First-principles data

- Co5NiPt6 (Immm, No. 71): DFT-r2SCAN plasma frequency 6.00 eV, rms Fermi velocity 5.01 ×10⁵ m/s, resistivity times mean free path 9.40 ×10⁻¹⁶ Ω m², lowest plasma frequency 5.34 eV, highest plasma frequency 6.33 eV, resistivity times mean free path along best axis 8.27 ×10⁻¹⁶ Ω m²
- Ba2Te2S5 (P-1): r2SCAN+rVV10 elastic constant (C24) 8.5 GPa, elastic constant (C25) -2.6 GPa, elastic constant (C26) 1.5 GPa, elastic constant (C34) 8.4 GPa, elastic constant (C35) -2.5 GPa, elastic constant (C36) 0.1 GPa
- C6H7NO5 (P-1, No. 2): r2SCAN+rVV10 formation energy -0.61 eV per atom
- C11H12ClNO4 (P-1): r2SCAN+rVV10 distance to the next valence band 0.03 eV
- AgSb2 (P-3m1): r2SCAN+rVV10 unscreened plasma energy of free electrons 7.30 eV, least unscreened plasma energy over polarisations 6.91 eV, lowest plasmon 6.43 eV, plasmonic quality −ε1/ε2 at 633 nm 0.45, sunlight absorbed by an opaque piece 26 %, daylight through a 10 nm film 9 %
- Rb2PtRh2S4 (Fmmm, No. 69): DFT-r2SCAN formation energy -0.82 eV per atom
- YMg4Zn2 (Cmmm, No. 65): DFT-r2SCAN reflectance (450 nm) 74 %, reflectance (550 nm) 69 %, reflectance (633 nm) 67 %, reflectance (650 nm) 67 %
- Y6Ge2SbSe3 (C2/m): r2SCAN+rVV10 states at the Fermi level 0.18 per eV per atom